Simulation summary

formula, space group, case, theory, computed smallest direct gap [eV]
Sc2CF2, P-3m1, "isolated sheet, 2 layers", rVV10, 1.398